1. rock-salt MgO, nitrogen–sodium defect pair (N_O–Na_Mg), charge -1, spin 1/2, about C4v symmetry: r2SCAN on HSE06 geometries total magnesium spin population 0.04 electrons, total nitrogen spin population 0.81 electrons, total sodium spin population 0.03 electrons, total oxygen spin population 0.12 electrons